Calculated properties

hybrid DFT (HSE06) gives Mg₄Hg₆Te₃S₅Se₂ in C2, no. 5 a mixing energy relative to Mg₂Hg₃S₄Se and Mg₂Hg₃Te₄Se in the I-4m2 structure of 27.85 meV atom⁻¹.